Simulation summary

[DFT (r2SCAN)] Sr5Au4 (space group P2_1/c): total magnetic moment per atom = 0.00 μB/atom
[r2SCAN+rVV10] K2ZnTiSe4 (space group C2): total magnetic moment per atom = 0.00 μB/atom
[r2SCAN+rVV10] NaSrB5O9 (space group P1): total magnetic moment per atom = 0.00 μB/atom
[DFT (r2SCAN)] LaRhBi (space group F-43m) (remark: the magnetic order is undecided): total magnetic moment per atom = 0.12 μB/atom
[DFT (r2SCAN)] BiPO4 (space group I4_1/a): total magnetic moment per atom = 0.00 μB/atom
[r2SCAN+rVV10] Pa5Sb4 (space group P6_3/mcm) (remark: the magnetic order is undecided): total magnetic moment per atom = 0.00 μB/atom
[r2SCAN+rVV10] ZnIn2Cl4 (space group Pnma): total magnetic moment per atom = 0.00 μB/atom
[DFT (r2SCAN)] Hg2MoO4·H2O (space group P1): total magnetic moment per atom = 0.00 μB/atom
[DFT (LDA)] RbBO2 (space group Fd-3m): total magnetic moment per atom = 0.00 μB/atom
[r2SCAN+rVV10] LiSbSi2O6 (space group C2/c): total magnetic moment per atom = 0.00 μB/atom
[r2SCAN+D4] AcAsTe (space group Pnma): total magnetic moment per atom = 0.00 μB/atom
[DFT (r2SCAN)] BaIn2H2 (space group P-3m1): total magnetic moment per atom = 0.00 μB/atom
[r2SCAN+rVV10] Ta2Ni3 (space group P4/nmm): total magnetic moment per atom = 0.00 μB/atom
[DFT (r2SCAN)] CaYAlO4 (space group I4mm): total magnetic moment per atom = 0.00 μB/atom
[DFT (r2SCAN)] SrPtSe2 (space group P4/mbm): total magnetic moment per atom = 0.00 μB/atom
[DFT (r2SCAN)] TiMo2B4 (space group Immm): total magnetic moment per atom = 0.00 μB/atom
[hybrid DFT (HSE06)] SnGe2O6 (space group P312): total magnetic moment per atom = 0.00 μB/atom
[r2SCAN+rVV10] Cs2NaBiCl6 (space group I4/m): total magnetic moment per atom = 0.00 μB/atom
[DFT (r2SCAN)] ZnCN2 (space group I-42d): total magnetic moment per atom = 0.00 μB/atom
[DFT-PBEsol] LaScCd2In2 (space group P3m1): total magnetic moment per atom = 0.00 μB/atom
[DFT (r2SCAN)] La2MgSi2Te2 (space group P-3m1): total magnetic moment per atom = 0.00 μB/atom
[r2SCAN+rVV10] Be2P2O7 (space group C2): total magnetic moment per atom = 0.00 μB/atom
[DFT (r2SCAN)] shandite-type Ni3Sn2S2 (space group R-3m): total magnetic moment per atom = 0.00 μB/atom
[DFT (r2SCAN)] LaNiPH2 (space group P6_3/mmc): total magnetic moment per atom = 0.00 μB/atom